Simulation summary

PBEsol predicts that a neutral K-on-Ag antisite in KAg2FeV2O8 (P-3) (42-atom cell, from the pure elements) (remark: not the ground state) has a defect formation enthalpy ΔH_f of -2.60 eV.

r2SCAN gives a neutral Sb-on-P antisite defect (site 3 of 4) in trigonal In8P4As3Sb (P3m1) (48-atom host supercell, chemical potentials taken from the elemental phases) a defect formation enthalpy ΔH_f of 0.35 eV.

r2SCAN+rVV10 predicts that a neutral O vacancy (next to 2 Co and 1 Ni) in Co3NiO8 (R-3m) (24-atom cell, from the pure elements) (remark: doubtful: the cells may differ in a second way, such as a distortion that only some of them made, so their differences needn't come from the stated change) has a defect formation enthalpy ΔH_f of 1.89 eV.

LDA predicts that a neutral Ge vacancy defect in tetragonal ZrCuGaGe (P4/nmm) (32-atom host supercell, chemical potentials taken from the elemental phases) (remark: doubtful: it includes the strain energy of another functional's geometry) has a defect formation enthalpy ΔH_f of 2.97 eV.

MACE-MPA-0 (machine-learned potential) predicts that a neutral Sn vacancy defect (site 2 of 3) in monoclinic CdSn5Te6 (C2/m) (36-atom host supercell, chemical potentials taken from the elemental phases) has a defect formation enthalpy ΔH_f of 0.60 eV.

SevenNet-0 (machine-learned potential) predicts that a neutral S vacancy defect (site 3 of 3) in monoclinic Ba2UCu2S5 (C2/m) (30-atom host supercell, chemical potentials taken from the elemental phases) has a defect formation enthalpy ΔH_f of 3.19 eV.

PBEsol gives a neutral Zn vacancy defect in tetragonal Mg2Rh2Zn (P4/mbm) (40-atom host supercell, chemical potentials taken from the elemental phases) a defect formation enthalpy ΔH_f of 2.90 eV.

HSE06 gives a neutral Sb vacancy defect in monoclinic Sr2ZnNSb (P2_1/m) (30-atom host supercell, chemical potentials taken from the elemental phases) (remark: doubtful: it includes the strain energy of another functional's geometry) a defect formation enthalpy ΔH_f of 3.57 eV.

PBEsol predicts that a neutral Sb vacancy defect in tetragonal InGa2AlSb4 (I-42m) (32-atom host supercell, chemical potentials taken from the elemental phases) has a defect formation enthalpy ΔH_f of 2.50 eV.

PBEsol predicts that a neutral Lu vacancy (site 4 of 4) in Sr3Lu4O9 (R3) (32-atom cell, from the pure elements) has a defect formation enthalpy ΔH_f of 12.03 eV.

PBEsol predicts that a neutral Ni vacancy (site 3 of 3) in Y2Ni4ZnAs3 (P-4m2) (30-atom cell, from the pure elements) has a defect formation enthalpy ΔH_f of 0.61 eV.

r2SCAN gives a neutral Se vacancy defect (site 1 of 2) in hexagonal KSe (P-62m) (K-rich case, periodic cell with 36 atoms) a defect formation enthalpy ΔH_f of -1.26 eV.

r2SCAN+rVV10 gives a neutral Ta vacancy defect in cubic TaVFe4 (F-43m) (24-atom host supercell, chemical potentials taken from the elemental phases) (remark: doubtful) a defect formation enthalpy ΔH_f of 2.89 eV.

AM05 predicts that a neutral native Al interstitial in cubic MoAl12 (Im-3) (Mo-rich case, periodic cell with 52 atoms) (remark: doubtful: it includes the strain energy of another functional's geometry) has a defect formation enthalpy ΔH_f of 2.12 eV.

r2SCAN predicts that a neutral Co-on-Al antisite defect (site 1 of 3) in orthorhombic TiCo6Al5 (Cmmm) (36-atom host supercell, chemical potentials taken from the elemental phases) has a defect formation enthalpy ΔH_f of 0.79 eV.

MACE-MPA-0 (machine-learned potential) predicts that a neutral interstitial H atom in orthorhombic V6WMo (Amm2) (32-atom host supercell, chemical potentials taken from the elemental phases) has a defect formation enthalpy ΔH_f of -0.27 eV.

r2SCAN+SOC predicts that a neutral Sc vacancy in ScTi2PtN (I4/mcm) (30-atom cell, from the pure elements) (remark: doubtful: it includes the strain energy of another functional's geometry) has a defect formation enthalpy ΔH_f of 4.01 eV.

PBEsol gives a neutral interstitial B atom in tetragonal MnFe3N4 (I-42m) (32-atom host supercell, chemical potentials taken from the elemental phases) a defect formation enthalpy ΔH_f of 0.52 eV.

r2SCAN+D3(BJ)-ATM+SOC gives a neutral Pt vacancy defect (site 1 of 4) in trigonal Pt4Cu2Al9 (P3m1) (45-atom host supercell, chemical potentials taken from the elemental phases) (remark: doubtful: it includes the strain energy of another functional's geometry) a defect formation enthalpy ΔH_f of 3.54 eV.

r2SCAN predicts that a neutral W-on-Mo antisite defect in a sheet of WMoSe2Te2 (36-atom host supercell, chemical potentials taken from the elemental phases) has a defect formation enthalpy ΔH_f of 0.57 eV.

HSE06 predicts that a neutral La vacancy in LaSc2Ga2 (I4/mmm) (25-atom cell, from the pure elements) (remark: doubtful: it includes the strain energy of another functional's geometry) has a defect formation enthalpy ΔH_f of 4.82 eV.

MACE-MPA-0 (machine-learned potential) predicts that a neutral Hf vacancy defect in orthorhombic Hf2FePdCu2Al2 (Pmm2) (32-atom host supercell, chemical potentials taken from the elemental phases) has a defect formation enthalpy ΔH_f of 0.96 eV.

HSE06 predicts that a neutral interstitial He atom in tetragonal Ag2Cu (P4/mmm) (Ag-rich case, periodic cell with 24 atoms) (remark: doubtful: it includes the strain energy of another functional's geometry) has a defect formation enthalpy ΔH_f of 3.16 eV.

r2SCAN gives a neutral Zr vacancy defect in monoclinic Sr2ZrTiO6 (C2/m) (40-atom host supercell, chemical potentials taken from the elemental phases) a defect formation enthalpy ΔH_f of 16.76 eV.

r2SCAN predicts that a neutral Ru-on-Sc antisite defect in cubic ScNbRuRh (F-43m) (32-atom host supercell, chemical potentials taken from the elemental phases) has a defect formation enthalpy ΔH_f of 1.79 eV.

PBEsol predicts that a neutral In-on-Ba antisite in BaZnIn3 (I4mm) (25-atom cell, from the pure elements) has a defect formation enthalpy ΔH_f of 2.70 eV.

MACE-MPA-0 (machine-learned potential) predicts that a neutral O vacancy defect in orthorhombic Sc3InO2 (Pmmn) (24-atom host supercell, chemical potentials taken from the elemental phases) has a defect formation enthalpy ΔH_f of 6.32 eV.

WC predicts that a neutral Hf-on-Zn antisite defect in cubic HfWZn4 (F-43m) (24-atom host supercell, chemical potentials taken from the elemental phases) (remark: doubtful: it includes the strain energy of another functional's geometry) has a defect formation enthalpy ΔH_f of 1.04 eV.

SevenNet-0 (machine-learned potential) gives a neutral As vacancy defect (4-fold site) in tetragonal Y2Ni4CuAs3 (P-4m2) (30-atom host supercell, chemical potentials taken from the elemental phases) a defect formation enthalpy ΔH_f of 3.07 eV.

BEEF-vdW predicts that a neutral Mn-on-Pt antisite (5-fold site) in Ba2MnPt3Sn4 (P-4m2) (30-atom cell, from the pure elements) (remark: doubtful: it includes the strain energy of another functional's geometry) has a defect formation enthalpy ΔH_f of 1.83 eV.

r2SCAN+rVV10 gives a neutral Ni vacancy defect in cubic Ni6In2N (Fm-3m) (36-atom host supercell, chemical potentials taken from the elemental phases) a defect formation enthalpy ΔH_f of 0.68 eV.

OFR2 predicts that a neutral Sn vacancy defect (site 2 of 2) in rhombohedral SnGe3 (R3m) (Ge-rich case, periodic cell with 32 atoms) (remark: doubtful: it includes the strain energy of another functional's geometry) has a defect formation enthalpy ΔH_f of 2.72 eV.